Formula; Symmetry; Functional; Formation energy [eV per atom]
In3Al2ScY2N8; Cmm2; PET-OMAD-S (machine-learned potential); -0.85